Computed values

[r2SCAN+rVV10] Os2Pt2H (P-3m1): magnetic moment = 0.00 μB/atom
[DFT (r2SCAN)] orthorhombic RuCsO4 (#62): magnetic moment = 0.00 μB/atom
[hybrid DFT (HSE06)] trigonal Pd2PbO6 (#162): calculated least direct gap = 2.65 eV
[r2SCAN+U] monoclinic Co3CsO6 (#5): largest atomic moment = 1.05 μB, magnetisation = 0.00 T, lead of parallel spins over the best other order = -19 meV per magnetic atom
[DFT (r2SCAN)] tetragonal Fe5Mn3As4 (#99): volume = 14.4 Å³/atom
[DFT (r2SCAN)] Cr2RhO4 (Fd-3m): volume = 11.0 Å³/atom
[DFT (r2SCAN)] orthorhombic Nb2CaO6 (#26): density = 4.58 g/cm³, energy above competing phases = 37 meV/atom, cohesive energy = 6.65 eV/atom [experiment: Nb2CaO6 (Pbcn): density 4.72 g/cm³]
[r2SCAN+rVV10] rhombohedral Ta4CPS (#166): density = 12.13 g/cm³, energy above competing phases = 104 meV/atom, cohesive energy = 7.63 eV/atom, states at Fermi level = 0.22 per eV per atom
[r2SCAN+rVV10] monoclinic OsO2F (#5): largest atomic moment = 0.71 μB, magnetisation = 0.00 T, lead of parallel spins over the best other order = -80 meV per magnetic atom
[DFT (r2SCAN)] tetragonal CuMn3KP3 (#129): lead of parallel spins over the best other order = -353 meV per magnetic atom
[DFT (r2SCAN)] hexagonal Os3ScB2 (#191): formation energy = -0.34 eV/atom
[hybrid DFT (HSE06)] monoclinic SnNa3RbO3 (#4): calculated least direct gap = 3.03 eV